Task: estimate the DFT (r2SCAN) result for Fe2Pd3Cu (space group P4/mmm).
Answer: elastic constant (C11) 254 GPa, elastic constant (C12) 109 GPa, elastic constant (C13) 156 GPa, elastic constant (C33) 225 GPa, elastic constant (C44) 88.9 GPa and elastic constant (C66) 40.7 GPa